Within at 0 K, r2SCAN+rVV10, InP is found to have a largest component of the clamped Pockels tensor of 2.79 pm/V, a max. n³r^S of 83.3 pm/V and a clamped (n³r/ε)_max with ε along the field of 6.66 pm/V. Within at 0 K, r2SCAN+rVV10, HAsO2 (No. 33) is found to have a largest component of the clamped Pockels tensor of 2.70 pm/V, a max. n³r^S of 19.3 pm/V and a clamped (n³r/ε)_max with ε along the field of 2.70 pm/V. ZnAlBS4 (No. 82) was studied in at 0 K, r2SCAN, where its largest component of the clamped Pockels tensor equals 1.67 pm/V, its max. n³r^S equals 19.6 pm/V and its maximum clamped n³r/ε (ε along the applied field) equals 2.49 pm/V. Within at 0 K, r2SCAN+rVV10, Tl5Sb10As3S22 (No. 1) is found to have a largest component of the clamped Pockels tensor of 4.81 pm/V, a max. n³r^S of 119.8 pm/V and a clamped (n³r/ε)_max with ε along the field of 3.15 pm/V. Within at 0 K, r2SCAN+rVV10, chalcopyrite BeSnAs2 (No. 122) is found to have a largest component of the clamped Pockels tensor of 1.37 pm/V, a max. n³r^S of 54.7 pm/V and a clamped (n³r/ε)_max with ε along the field of 4.19 pm/V. Sr3Ga3Ge2TaO14 (No. 150) was studied in at 0 K, r2SCAN, where its largest component of the clamped Pockels tensor equals 0.73 pm/V, its maximum clamped n³r/ε (ε along the applied field) equals 0.39 pm/V and its maximum clamped electro-optic figure of merit n³r equals 4.44 pm/V. Cd3Zn2TeSe4 (No. 44) was studied in at 0 K, r2SCAN+rVV10, where its largest component of the clamped Pockels tensor equals 4.07 pm/V, its maximum clamped electro-optic figure of merit n³r equals 74.0 pm/V and its maximum clamped n³r/ε (ε along the applied field) equals 7.25 pm/V. Within at 0 K, r2SCAN, MgBeTe2 (No. 122) is found to have a largest component of the clamped Pockels tensor of 0.67 pm/V, a maximum clamped n³r/ε (ε along the applied field) of 1.20 pm/V and a maximum clamped electro-optic figure of merit n³r of 9.78 pm/V. LiScSeS (No. 156) was studied in at 0 K, r2SCAN, where its largest component of the clamped Pockels tensor equals 2.48 pm/V, its clamped (n³r/ε)_max with ε along the field equals 2.55 pm/V and its max. n³r^S equals 33.0 pm/V. Y3CuGeSe7 (P63) was studied in at 0 K, r2SCAN, where its largest component of the clamped Pockels tensor equals 0.37 pm/V, its clamped (n³r/ε)_max with ε along the field equals 0.54 pm/V and its max. n³r^S equals 8.9 pm/V. LiZnPS4 (No. 82) was studied in at 0 K, r2SCAN, where its largest component of the clamped Pockels tensor equals 3.15 pm/V, its maximum clamped n³r/ε (ε along the applied field) equals 4.24 pm/V and its maximum clamped electro-optic figure of merit n³r equals 30.4 pm/V. Within at 0 K, r2SCAN, Zn4V2O9 (No. 4) is found to have a largest component of the clamped Pockels tensor of 2.06 pm/V, a maximum clamped n³r/ε (ε along the applied field) of 1.30 pm/V and a maximum clamped electro-optic figure of merit n³r of 17.8 pm/V. Within at 0 K, r2SCAN+rVV10, CuZn2GaTe4 (I-42m) is found to have a largest component of the clamped Pockels tensor of 5.11 pm/V, a max. n³r^S of 146.5 pm/V and a clamped (n³r/ε)_max with ε along the field of 12.74 pm/V. Within at 0 K, r2SCAN+rVV10, sulvanite Cu3NbTe4 (No. 215) is found to have a largest component of the clamped Pockels tensor of 1.43 pm/V, a max. n³r^S of 41.1 pm/V and a clamped (n³r/ε)_max with ε along the field of 4.21 pm/V. chalcopyrite MgSnAs2 was studied in at 0 K, r2SCAN+rVV10, where its largest component of the clamped Pockels tensor equals 4.37 pm/V, its max. n³r^S equals 130.0 pm/V and its clamped (n³r/ε)_max with ε along the field equals 10.87 pm/V. cristobalite-type BAsO4 was studied in at 0 K, r2SCAN+rVV10, where its largest component of the clamped Pockels tensor equals 2.22 pm/V, its max. n³r^S equals 10.9 pm/V and its clamped (n³r/ε)_max with ε along the field equals 1.98 pm/V.